triclinic K2Mg2CuAgSe4 (space group P-1, triclinic) | PET-OMat-S (machine-learned potential) (remark: doubtful: the cell and its end members may not have kept one structure) | ΔH_mix relative to KMgCuSe2 (P2/c) and KMgAgSe2 (P2/c): -0.333 meV/atom